Simulation summary

Formula	System	Functional	Remark	d_min(Cl_ads–Cu_surf) [angstrom]	Maximum bond length r_max(Cl–Cu_surf) [angstrom]	Δz above the uppermost heavy atom of the adsorbate-free surface [angstrom]
uncovered (111) face of copper	Cl atom (bonded to 3 Cu of the surface) of reacted SiMeCl3 (split into CH3Cl2Si (on Cu) and Cl (on Cu)), adsorbate coverage of 1.14 per nm²	r2SCAN+rVV10	other products may be lower	2.36	2.39	1.9